Simulation summary

| formula | symmetry | system | method | remark | result |
|---|---|---|---|---|---|
| Ce-doped m-ZrO2 (P21/c), 12.5 cat% Ce | - | epitaxially strained to the (001) plane of the polar phase at +2% biaxial strain, in its own lowest-energy orientation, single Zr28Ce4O64 SQS | r²SCAN+rVV10 | - | theoretical density 5.923 g/cm3; effective polar phonon wavenumber 329 cm⁻¹ |
| adsorbed IrF on Ir(111) with preadsorbed O at 7.8 atoms/nm² | - | surface cell area 1.03 nm² | rev-vdW-DF2 | this method missed its lab check on clean surfaces | ΔEf (vs. Ir(s), HF(g), H2(g)) 1.68 eV; adsorption energy difference from the bare surface (positive if weaker) 0.98 eV |
| gas-phase bond fission of AlF2 yielding AlF + F | - | - | r²SCAN-D4//ωB97X-D3(BJ) | not checked against measurements | dissociation energy at 0 K 4.80 eV |
| amorphous InGaZnO4 with 6.9 OH groups per square nanometer | - | reaction O-H* + Hf(NMe2)4 → O-Hf(NMe2)3* + HNMe2 (first ligand exchange), 1.16 nm² surface cell | r²SCAN+rVV10 | one patch of a glass that a learned potential made | R(H-N) in the transition-state geometry, new bond 1.55 angstrom; R(Hf-O) in the transition-state geometry, new bond 2.23 angstrom; d(O–H) at the TS (bond cleaved) 1.06 angstrom; d(Hf–N) at the TS (bond cleaved) 2.19 angstrom; lower bound on the size of the imaginary frequency along the reaction coordinate at the TS 114 cm⁻¹ |
| elementary step MoO2Br2* → MoO2Br* + Br* on NH-covered Mo(110) with 10.7 preadsorbed NH per nm² | - | surface cell area 1.12 nm² | harmonic transition-state theory on optB88-vdW//rev-vdW-DF2 | the same calculation in rev-vdW-DF2 missed its lab check on clean surfaces' barriers; the barrier may be far too high, as the path may not begin at the reactant's lowest pose; the saddle has no imaginary mode on a rigid slab; the layer rearranges into a higher form than its reference, and a lower one may exist; may be too fast, as any rise to the separated fragments isn't counted | log10 of the reactive uptake coefficient at 300 °C, excluding site blocking by the layer 0.0 |
| gas-phase reaction Hf(MeCp)2(CH3)2 + cyclo[CH2SiH2CH2SiH2] → Hf(CH2SiH2CH2SiH2CH3)(MeCp)2(CH3) | - | second reactant: a molecular model of a carbosilane ring of two Si; surface modeled: a low-k organosilicate | transition-state theory with Eckart tunneling on PW6B95-D3(BJ)//ωB97X-D3(BJ) | not checked against measurements; another of the model's groups binds in the highest saddle, which may lie too low | log10 of the high-pressure-limit rate constant (cm³ molecule⁻¹ s⁻¹) at 100 °C -36.0; log10 of the high-pressure-limit rate constant (cm³ molecule⁻¹ s⁻¹) at 200 °C -32.1; log10 of the high-pressure-limit rate constant (cm³ molecule⁻¹ s⁻¹) at 300 °C -29.6; log10 of the high-pressure-limit rate constant (cm³ molecule⁻¹ s⁻¹) at 400 °C -27.7 |
| Si–N bond cleavage by aqueous OH⁻ in the silicon nitride cluster model Si(NH2)F2-NH2 | - | plus 3 explicit H2O, etchant conc. 1 M, proceeding associatively | LC-ωPBE-D3(BJ)/SMD//B3LYP-D4 | this method missed its lab check | G(product complex) − G(separated reactants) at 25 °C -73.1 kJ mol⁻¹ |
| Ru-site W in amorphous Ru50Ta50 | - | unweighted average over sites | PBEsol on r²SCAN geometries | not checked against measurements; a learned potential made the glass; only 2 sites gave a value | substitution energy with bulk W and bulk Ru as reference states 0.77 eV |
| substoichiometric polar Pca2_1 HfO2 with uncompensated oxygen vacancies occupying 4.69% of the O sublattice | - | homogeneous switching via polar/spacer layer exchange, stress-free Hf32O61 cell | r²SCAN+rVV10 | this method missed its lab check; real films switch at far lower fields | intrinsic Ec from the steepest slope of the path (forward) 18.7 MV/cm; theoretical intrinsic coercivity from the steepest slope of the polarization-reversal path, backward 12.8 MV/cm |
| the reaction CH2C(N)N* → CH2CN* + N* on Ni/Si-terminated NiSi(111) | - | - | r²SCAN+rVV10//rev-vdW-DF2 | not checked against measurements | reaction energy with each species adsorbed separately 0.07 eV |
| Pca2_1 HfO2:(La,Al) with 3.12% La and 3.12% Al on the cation sublattice and 1.56% charge-compensating V_O on the O sublattice | - | unstressed, disorder represented by a single Hf30LaAlO63 quasirandom cell | r²SCAN+rVV10 | - | Bader charge of La (average) 2.12 e; Bader charge of Hf (average) 2.73 e; Bader charge of Al (average) 2.59 e; Bader charge of O (average) -1.37 e |
| Nb-Ir compound Nb3Ir | Pm-3n | crystal structure from r2SCAN | LAK | - | ρ₀ × λ, isotropic constant electron mean free path 15.2 ×10⁻¹⁶ Ω m² |
| aqueous cleavage of the Si-As bond of Si(OH)3-AsH2 (a cluster model of arsenic-doped silicon) by HF2⁻ | - | plus 3 explicit H2O, etchant conc. 1 M, proceeding associatively | ωB97M-V/C-PCM//B3LYP-D4 | this method missed its lab check | free energy of activation ΔG_act (25 °C, max. rise from reactants or any prior minimum) 62.1 kJ mol⁻¹; log10 of the per-bond transition state theory rate in s⁻¹ at 25 °C in 1 M etchant 1.9 |
| wurtzite Al0.75Sc0.25N with Y on 8.33% of the cation sites | - | (0001) film at -3% biaxial strain, one quasi-random Al32Sc12Y4N48 cell | r²SCAN+rVV10 | - | Bader charge of Al (average) 2.49 e; Bader charge of Y (average) 1.94 e; Bader charge of Sc (average) 1.87 e; Bader charge of N (average) -2.29 e |
| one Hf atom on a free-standing pristine ZrS2 monolayer with the octahedral 1T structure | - | - | r²SCAN+rVV10 | this method missed its lab check; may not be converged | E_ads at the most favorable site, referenced to the isolated atom, positive for binding 5.52 eV; saddle-point energy for passing through, measured from the free-atom limit -3.23 eV; relative energy of the deepest site (zero: Hf atom in its bulk) 1.17 eV; relative energy of the pass-through transition state (zero: Hf atom in its bulk) 3.46 eV |
| isolated I⁰–Re⁰ atom pair | - | lowest state found, referenced to the free atoms | scalar-relativistic ωB97M-V | not checked against measurements; lacks spin-orbit coupling, which matters here | pair potential V(r) at r = 2 Å 2.209 eV; pair potential V(r) at r = 2.2 Å -0.790 eV; pair potential V(r) at r = 2.4 Å -1.803 eV |
| F_O defect in a-Ga-Zn-O (Ga/Zn = 1/5) | - | averaged over sites, EF = CBM, ½F2 and ½O2 references | HISS | a learned potential made the glass; not checked against measurements; some of its traps are shallow in r2SCAN, and may ionise in a larger cell | energy of formation for charge state -1 0.06 eV |
| amorphous Al2O3 surface bearing 7.2 OH groups per nm² | - | reaction MoCl5 → MoCl4* + Cl* at a full inhibitor layer of hexafluoroacetylacetone (enol) (bound by Hhfac + OH* → C5HO2F6* + H2O; 2.7 per nm²), 1.11 nm² supercell, gas pressure 10 Pa | transition-state theory on optB88-vdW//r²SCAN+rVV10 | not checked against measurements; an unconfirmed saddle; one patch of a glass that a learned potential made; the slab has a lower form; with estimated vibrations | activation energy of the reaction from the adsorbed state, from the local Arrhenius slope at 400 °C 2.04 eV; log10 of the surface reaction rate constant relative to the adsorbed state, k in s⁻¹, T = 400 °C -5.0; log10(r_fwd / s⁻¹) per site at 400 °C, reverse reaction neglected -13.6 |
| Ni$_2$Al$_3$ intermetallic | P-3m1 | substitutional Cl impurity at the Al site, Wyckoff position 1a of Al | PBEsol + defect scattering theory | not checked against measurements | direction-averaged residual resistivity per atomic percent in the dilute limit 20.5 μΩ cm per at.% |
| Si(100) slab with Cl surface coverage of 10.2 atoms per square nanometre, built from the bare p(2×2) surface with buckled dimers | - | reaction Cl(g) → Cl(surface), 1.18 nm² surface cell | rev-vdW-DF2//r²SCAN+rVV10 | r2SCAN+rVV10 missed its lab check on metals; a rebuilt layer, which a real surface needn't reach | integral reaction energy at this coverage, averaged from zero coverage -3.60 eV |
| gas-phase bond fission of SnClI yielding SnCl + I | - | - | r²SCAN-D4//ωB97X-D3(BJ) | not checked against measurements | dissociation energy at 0 K 2.76 eV |
| isolated system of two neutral copper atoms | - | for the lowest-energy unrestricted determinant found | scalar-relativistic r²SCAN | - | ⟨S²⟩ at 2 Å 0.00 |
| NiCl adsorbate on NiSi2(111), Si-terminated | - | - | rev-vdW-DF2 | - | Bader net charge Q_ads -0.82 e; ΔΦ (after minus before adsorption) at one adsorbate per 1.15 nm² 0.15 eV; highest-frequency harmonic mode of the adsorbate 262 cm⁻¹ |
| gas-phase reaction Ni(iPr-dad)2 → Ni(iPr-dad) + iPr-dad | - | iPr-dad: 1,4-diisopropyl-1,4-diazabutadiene | a collision-limit estimate on PBE0-D3(BJ) with Lindemann falloff | not checked against measurements; a ground state's spin is unsure; the products need a change of spin | log10(k_max / s⁻¹) at 300 °C in 100 Pa N2, with k_max an upper bound on the rate constant -1.5 |